First-principles data

Crystal  Symmetry  System  Theory  Remark  Result
dolomite CaMgC2O6  R-3  -  GGA-PBEsol  doubtful  direction-averaged hole mass m_h (harmonic mean) 3.844 m0
Ba3ZnAs2O  P4/mmm  -  MS-B86bl  -  heat of formation -1.26 eV per atom
Co2IrNi2Al5  Amm2  -  PET-OMat-S (machine-learned potential)  without LO-TO splitting  highest Γ-point phonon frequency 392 cm-1
Fe3CoSi4  R3  biaxially strained by +2.4% in the (0001) plane  GGA-PBEsol  -  magnetic moment per atom 0.33 μB/atom